Computed values

1. Sr2Ni2Al [Immm, orthorhombic]: PBEsol formation energy -0.2 eV per atom
2. YTiNi [Pnma, orthorhombic]: optB88-vdW (remark: doubtful: it includes the strain energy of another functional's geometry) formation energy -0.3 eV per atom
3. Ag2TiS3 [Cc, monoclinic]: PET-OMat-S (machine-learned potential) lowest optical phonon at the zone centre (negative if imaginary) 17.59 cm⁻¹
4. C2H8Cl2N4Te2Zn [P-1, triclinic]: DD-RSH-CAM theoretical band gap 5.1 eV
5. Pb3Be4S3Te4 [R3m]: PET-OMat-S (machine-learned potential) formation energy -0.4 eV per atom
6. CaTiS3 [Pm-3m]: r²SCAN+rVV10 formation energy -1.6 eV per atom
7. CrPt3 [I4/mmm, tetragonal], spins alternating (001) planes: PBEsol lattice constant a 3.849 Å, lattice constant c 15.54 Å, density 18.39 g/cm³, mean distance to the nearest neighbour 2.706 Å
8. LaLu2TaO7 [Cmcm], +1.5% biaxial strain in the (001) plane: HSE06 onset of strong absorption (10 per μm) 5.820 eV, reflectance at 589 nm 11.79 %, refractive index at 589 nm 2.046, extinction coefficient at 589 nm 0.000, refractive index at 193 nm 2.776, extinction coefficient at 193 nm 0.653
9. Li2BaCd2Ge2 [R-3m, rhombohedral], +2% uniaxial strain along [1-100]: CHGNet 0.3.0 (machine-learned potential) energy relative to the unstrained cell 0.629 meV/atom, uniaxial stress, positive in tension 0.424 GPa
10. Tl2MgCl2I2 [I4/mmm, tetragonal], at 1.5 GPa: DD-r²SCANH theoretical smallest direct gap 4.513 eV
11. ZrSnPt2Se8 [P1, triclinic]: r2SCAN theoretical smallest direct gap 1.054 eV
12. Hf2TiTe6 [C2/m, monoclinic]: r²SCAN+D3(BJ) shortest distance from Ti to its first shell of neighbours 2.796 Å, longest distance from Ti to its first shell of neighbours 2.797 Å
13. Y2Zr2O7 [Fd-3m, cubic]: r2SCAN volume 13 Å³ per atom
14. Li2RhGa [F-43m, cubic], +2.4% biaxial strain in the (001) plane: N12 (remark: doubtful: the differences between the cells may be largely numerical noise or rounding; without LO-TO splitting) highest zone-center phonon frequency 488 cm⁻¹
15. InSeS [C2/m, monoclinic]: LDA bulk modulus 54 GPa
16. Pt5AgSe [P4/mmm]: SevenNet-0 (machine-learned potential) volume 17 Å³ per atom